First-principles data

r2SCAN+rVV10 predicts that amorphous Al34Sn32In20Ga14 oxide (remark: a learned potential made the glass) has a minimum thermal conductivity κ_min at 300 K from the Cahill model of 1.1 W/(m K), a Cahill-Pohl minimum thermal conductivity at high temperature of 1.2 W/(m K), a v_L of 5.71 km/s and a transverse sound velocity of 2.99 km/s. DFT-r2SCAN gives a-Mo–Ni–Nb (72 at.% Mo, 16 at.% Ni and 12 at.% Nb) (remark: a learned potential made the glass; some cells are partly ordered; this method failed its lab check) a total thermal conductivity κ_tot at 100 K of 2.82 W/(m K), a total thermal conductivity κ_tot at 150 K of 4.02 W/(m K), a total thermal conductivity κ_tot at 200 K of 5.16 W/(m K), a total thermal conductivity κ_tot at 250 K of 6.28 W/(m K), a total thermal conductivity κ_tot at 400 K of 9.67 W/(m K) and a total thermal conductivity κ_tot at 500 K of 12.0 W/(m K). r2SCAN+rVV10 gives amorphous C80B15Si5 at 2.049 g/cm³ (remark: a learned potential made the glass; this method failed its lab check; its conductivities tend to be low) a harmonic Allen-Feldman heat conductivity at 300 K of 1.59 W/(m K) and a thermal diffusivity a (T = 300 K) of 0.928 mm²/s. r2SCAN+rVV10 gives C-Si-H-N glass (26 at.% Si, 22 at.% H and 7 at.% N, balance C, density 2.226 g/cm³) (remark: a learned potential made the glass) a harmonic heat capacity at 500 K of 1.20 J g⁻¹ K⁻¹ and a harmonic heat capacity at 600 K of 1.31 J g⁻¹ K⁻¹. r2SCAN+rVV10 predicts that non-crystalline Si0.5La0.39P0.11Ox (remark: a learned potential made the glass) has an ε_∞ of 3.03 and an ε_s of 12.1. r2SCAN+rVV10 predicts that non-crystalline Ti0.42Ta0.4Si0.11Ba0.07Ox (remark: a learned potential made the glass) has a harmonic heat capacity at 100 K of 0.164 J g⁻¹ K⁻¹, a harmonic heat capacity at 150 K of 0.248 J g⁻¹ K⁻¹, a harmonic heat capacity at 200 K of 0.315 J g⁻¹ K⁻¹, a harmonic heat capacity at 250 K of 0.367 J g⁻¹ K⁻¹, a harmonic heat capacity at 300 K of 0.406 J g⁻¹ K⁻¹ and a harmonic heat capacity at 400 K of 0.458 J g⁻¹ K⁻¹. r2SCAN with HSE06's shift predicts that amorphous In60Zn25W15 oxide (remark: a learned potential made the glass) has a theoretical optical band gap (Tauc) of 2.948 eV and a n at 633 nm of 2.110. r2SCAN+rVV10 predicts that amorphous Zn36In24Sn22Mg18 oxide (remark: a learned potential made the glass; this method failed its lab check; its conductivities tend to be low) has an Allen–Feldman thermal conductivity κ_AF at T = 600 K of 0.889 W/(m K). r2SCAN+rVV10 gives non-crystalline Al0.55Na0.27Zr0.18Ox (remark: a learned potential made the glass) a material density of 3.268 g/cm3, an E-modulus of 96.888 GPa, a mean number of nearest neighbours around a cation of 4.811, an average bond length d_avg of 2.039 angstrom and a ΔE_f of -3.099 eV per atom. r2SCAN+rVV10 gives non-crystalline Ta0.37Hf0.35Ge0.22W0.06Ox (remark: a learned potential made the glass) a mean Born charge of Ge of 3.83 e, a mean Born charge of Hf of 5.07 e, a mean Born charge of O of -2.26 e, a mean Born charge of Ta of 5.67 e and a mean Born charge of W of 5.56 e. r2SCAN with HSE06's shift gives non-crystalline Al0.42B0.29Ca0.17Si0.12Ox (remark: a learned potential made the glass) a theoretical optical band gap (Tauc) of 6.542 eV and a n at 633 nm of 1.606. r2SCAN+rVV10 gives non-crystalline Hf0.56Ta0.27Al0.17Ox (remark: a learned potential made the glass) a harmonic heat capacity at 500 K of 0.358 J g⁻¹ K⁻¹ and a harmonic heat capacity at 600 K of 0.372 J g⁻¹ K⁻¹. r2SCAN+rVV10 gives amorphous Zr2Al2O7 (remark: a learned potential made the glass) a volumetric mass density of 4.60 g/cm3. r2SCAN+rVV10 gives amorphous Sb29Ge21S50 (remark: a learned potential made the glass; this method failed its lab check; its conductivities tend to be low) an Allen–Feldman thermal conductivity κ_AF at T = 600 K of 0.174 W/(m K). DFT-r2SCAN predicts that interstitial Cu in amorphous In2O3 (mean over sites, Fermi level at the valence band's top, against fcc Cu) (remark: the same calculation in HSE06 failed its lab check; a learned potential made the glass) has a formation energy for q = +3 of -2.34 eV, a formation energy for q = +2 of -2.06 eV and a formation energy for q = +1 of -0.80 eV. r2SCAN with HSE06's shift predicts that non-crystalline Al0.64P0.25B0.11Ox (remark: a learned potential made the glass) has a theoretical optical band gap (Tauc) of 6.686 eV and a n at 633 nm of 1.578. r2SCAN with HSE06's shift predicts that amorphous Ta91W9 oxide (remark: a learned potential made the glass) has a theoretical optical band gap (Tauc) of 4.427 eV and a n at 633 nm of 2.078. DFT-r2SCAN gives a-Co–Zr–B (65 at.% Co, 20 at.% Zr and 15 at.% B) (remark: a learned potential made the glass) a harmonic heat capacity at 500 K of 0.408 J g⁻¹ K⁻¹ and a harmonic heat capacity at 600 K of 0.414 J g⁻¹ K⁻¹. DFT-r2SCAN predicts that amorphous calcium-aluminum-gallium (60 at.% Ca, 30 at.% Al and 10 at.% Ga) (remark: a learned potential made the glass; this method failed its lab check) has a total thermal conductivity κ_tot at 600 K of 6.37 W/(m K). r2SCAN+rVV10 predicts that amorphous Ta58Ge31Al11 oxide (remark: a learned potential made the glass) has a mean Born charge of Al of 3.23 e, a mean Born charge of Ge of 3.76 e, a mean Born charge of O of -2.21 e and a mean Born charge of Ta of 5.90 e. DFT-HSE06 gives the point defect Te_Si in non-crystalline silicon-nitrogen-oxygen (40 at.% Si, 40 at.% N and 20 at.% O) (site average) (remark: this method failed its lab check in oxides; a learned potential made the glass; often metastable) a double donor level (+/2+) above E_v of -0.13 eV, a double donor level (+/2+) below E_c of 4.81 eV, a transition level (0/2+) above E_v of 0.14 eV and a transition level (0/2+) below E_c of 4.55 eV. r2SCAN+rVV10 predicts that non-crystalline Ge–Te–Se (16 at.% Ge, 22 at.% Te and 62 at.% Se) (remark: a learned potential made the glass; this method failed its lab check; its conductivities tend to be low) has an Allen–Feldman thermal conductivity κ_AF at T = 100 K of 0.121 W/(m K), an Allen–Feldman thermal conductivity κ_AF at T = 150 K of 0.126 W/(m K), an Allen–Feldman thermal conductivity κ_AF at T = 200 K of 0.129 W/(m K), an Allen–Feldman thermal conductivity κ_AF at T = 250 K of 0.130 W/(m K), an Allen–Feldman thermal conductivity κ_AF at T = 400 K of 0.131 W/(m K) and an Allen–Feldman thermal conductivity κ_AF at T = 500 K of 0.132 W/(m K). r2SCAN+rVV10 gives non-crystalline Ta0.71Si0.24Ga0.05Ox (remark: a learned potential made the glass; this method failed its lab check; its conductivities tend to be low) an Allen–Feldman thermal conductivity κ_AF at T = 600 K of 0.727 W/(m K). r2SCAN with HSE06's shift gives non-crystalline Hf0.67Y0.22Lu0.11Ox (remark: a learned potential made the glass) a theoretical optical band gap (Tauc) of 5.470 eV and a n at 633 nm of 2.051.